PBEsol on r2SCAN+rVV10 geometries predicts that a free-standing HfO2 slab (parent phase: polar orthorhombic Pca21, orientation: (111), cation layers: 2) (polar axis c, with 4 H2O taken up on each face per 45 Å² cell) (remark: not checked against measurements; some molecules are loosely bound and turn easily; sensitive to the arrangement of H) has an E_vac(P+ face) − E_vac(P− face) of -0.30 eV.
PBEsol on r2SCAN+rVV10 geometries predicts that a free-standing (011) film of 4 cation layers cut from polar orthorhombic (Pca21) ZrO2 (polar axis c, with 3 H2O taken up on each face and 1 × (H⁺ taken off on the positive face and H⁺ added on the negative face) per 38 Å² cell) (remark: not checked against measurements; some molecules are loosely bound and turn easily; sensitive to the arrangement of H) has an E_vac(P+ face) − E_vac(P− face) of -0.02 eV.
r2SCAN+rVV10 gives a free-standing (101) film of 8 cation layers cut from polar orthorhombic (Pca21) Hf0.5Zr0.5O2 (polar axis c, Hf and Zr in alternate planes, 1×2 cell, with 3 × (OH⁻ added on the positive face and H⁺ added on the negative face) per 74 Å² cell) (remark: not checked against measurements; sensitive to the arrangement of H) an E_vac(P+ face) − E_vac(P− face) of 1.01 eV and an ionisation energy minus that of the adsorbate-free film (taken from the bulk valence band edge, mean of both sides) of -0.73 eV.